Simulation summary

Li2MgBrCl3 (space group Amm2) was studied in BLYP, where its ε_∞ (isotropic average) equals 2.943 and its isotropically averaged refractive index n(λ → ∞) equals 1.715.

Cl₂FrK (space group R3̄m) was studied in r2SCAN+D3(BJ), where its average electron effective mass equals 0.40 m0.

Within SevenNet-0 (machine-learned potential), GaO₂Sn (space group R3̄m) (remark: without LO-TO splitting) is found to have a maximum zone-center phonon frequency (no LO-TO splitting) of 519 cm⁻¹.

CdO₃Sn (space group P2₁/m) was studied in r2SCAN meta-GGA (remark: without LO-TO splitting), where its maximum zone-center phonon frequency (no LO-TO splitting) equals 680 cm⁻¹.

Within HSE06 hybrid DFT, Co₂Fe₇ (space group P3̄1m) is found to have a D(E) averaged from about 0.2 eV below to about 0.2 eV above E_F of 0.652 states/eV per atom.

Within DFT-LDA, Hf₂RhZn (space group P4/mmm) is found to have a D(E) averaged from about 0.2 eV below to about 0.2 eV above E_F of 0.585 states/eV per atom and a mean magnitude of the group velocity on the Fermi surface of 4.235 10⁵ m/s.

Within optB88-vdW, ScSb2Se3SBr (space group Cm) (remark: doubtful: it includes the strain energy of another functional's geometry) is found to have a formation enthalpy of -0.91 eV/atom.

Within DFT-LDA, BeCN₂ (space group I4̄m2) is found to have a calculated smallest direct gap of 3.887 eV.

Within DFT (PBEsol), CHfZr₃ (space group Pm3̄m) (remark: without LO-TO splitting) is found to have a maximum zone-center phonon frequency (no LO-TO splitting) of 515 cm⁻¹.

Within HSE06 hybrid DFT, V2AuC (space group R3m) is found to have a D(E) averaged from about 0.2 eV below to about 0.2 eV above E_F of 0.434 states/eV per atom and a mean magnitude of the group velocity on the Fermi surface of 4.330 10⁵ m/s.

Within r2SCAN meta-GGA, Ag₂Cu₄La (space group I4/mmm) is found to have a mean atomic volume of 16.6 Å3/atom.

Al₃InN₄ (space group R3m) (+3.6% (0001) biaxial strain, out-of-plane dimension fixed) was studied in DFT (PBEsol) (remark: doubtful), where its elastic strain energy equals 37.21 meV/atom.

Within PET-OMat-S (machine-learned potential), CuHfIr (space group Cmcm) (biaxially strained by +1.6% in the (010) plane) is found to have an elastic strain energy of 6.306 meV/atom and a ⟨σ_∥⟩ (tension positive) of 3.755 GPa.

Within r2SCAN meta-GGA, In4AlSb5 (space group I-4m2) is found to have a single-crystal elastic constant C13 of 35.06 GPa, a single-crystal elastic constant C33 of 67.05 GPa, a single-crystal elastic constant C44 of 31.23 GPa, a ν (Hill average) of 0.275, a hardness (Vickers, empirical estimate) of 3.669 GPa and a longitudinal wave speed c_L in a polycrystal of 3.829 km s⁻¹.

Within LMBJ, Al₂N₄ScY (space group C2/m) (+4.5% (001) biaxial strain, out-of-plane dimension fixed) is found to have a calculated smallest direct gap of 2.459 eV.

ZrTiO4 (space group C2) (-1.5% biaxial strain in the (001) plane) was studied in r2SCAN meta-GGA, where its maximum first-shell bond length around oxygen equals 2.190 angstrom and its ε_⊥ (normal to the (001) plane) equals 1.901 %.

Within r2SCAN meta-GGA, Al₃AsBP₃ (space group Pmm2) is found to have a formation enthalpy of -0.44 eV/atom.

Al₂BP₃ (space group P3m1) ([0001] axis strained uniaxially by +1%) was studied in DFT (PBEsol), where its lowest zone-centre optic mode frequency (negative when imaginary) equals 90.07 cm⁻¹, its directionally averaged lattice thermal conductivity κ_L at 300 K equals 30.78 W/mK, its κ_L (⊥ c, 300 K) equals 31.00 W/mK, its c-axis lattice thermal conductivity at 300 K equals 30.33 W/mK and its orientation-averaged phonon thermal conductivity at 300 K for isotopically pure material equals 30.90 W/mK.

GeMoNi (space group Pnma) was studied in r2SCAN meta-GGA, where its calculated bandgap equals 0.00 eV.

AlLiSe₂ (space group I4̄2d) (keeping the LiAlS₂ lattice) was studied in r2SCAN meta-GGA, where its low-frequency dielectric constant equals 6.5.

Within r2SCAN+SOC, LaAuGa6 (space group P4/mmm) (at 15 GPa) is found to have a calculated bandgap of 0.00 eV.

Au₃Mo (space group Pmmn) was studied in EAM (force field), where its arithmetic mean of the Voigt and Reuss shear moduli equals 28.73 GPa, its VRH-averaged elastic modulus E equals 81.17 GPa, its ν (Hill average) equals 0.412, its longitudinal wave speed c_L in a polycrystal equals 3.421 km s⁻¹, its speed of sound (shear waves, polycrystal) equals 1.320 km s⁻¹ and its Debye temperature derived from elastic moduli equals 172.3 K.

Co₆MoTi (space group P4/mmm) was studied in vdW-DF-cx (remark: doubtful: it includes the strain energy of another functional's geometry), where its formation enthalpy equals -0.21 eV/atom.

Cd₂Hg₂Se₃Te (space group Pm) (+1.5% (100) biaxial strain, out-of-plane dimension fixed) was studied in r2SCAN meta-GGA (remark: without LO-TO splitting), where its maximum zone-center phonon frequency (no LO-TO splitting) equals 175 cm⁻¹.

Within WC, Au₂In (space group I4/mcm) is found to have a calculated bandgap of 0.00 eV.

Within DFT (PBEsol), AsKP₂Zn₄ (space group P4/mmm) (keeping the RbZn₄P₂As lattice) (remark: without LO-TO splitting) is found to have a maximum zone-center phonon frequency (no LO-TO splitting) of 307 cm⁻¹.

Within r2SCAN+D3(BJ), SSeTe₂Zr₂ (space group P3m1) ([112̄0] axis strained uniaxially by -0.8%) is found to have a mean atomic volume of 27.2 Å3/atom.

Within WC, Ag ([110] axis strained uniaxially by +2%) is found to have a D(E) averaged from about 0.2 eV below to about 0.2 eV above E_F of 0.260 states/eV per atom, a mean magnitude of the group velocity on the Fermi surface of 14.46 10⁵ m/s, a polarization-averaged intraband plasma energy of 9.267 eV, an orientationally averaged ρλ figure of merit of 8.425 10⁻¹⁶ Ω m², an elastic strain energy of 1.381 meV/atom and a uniaxial normal stress (compression negative) of 1.636 GPa. Experimentally, unstrained Ag (Fm-3m) has a plasma energy of 9.2 eV (optical constants).

Fe₃PbSn₂ (space group P6̄m2) was studied in r2SCAN+rVV10, where its mean atomic volume equals 18.9 Å3/atom.

Within WC, Ba2CN2BrCl (space group Cm) is found to have a formation enthalpy of -1.57 eV/atom.

Within DFT (PBEsol), AlInLi₂S₃Se (space group P1) is found to have a mean atomic volume of 21.7 Å3/atom.

Al₅AsSb₄ (space group Cm) was studied in HISS+SOC, where its calculated bandgap equals 1.68 eV.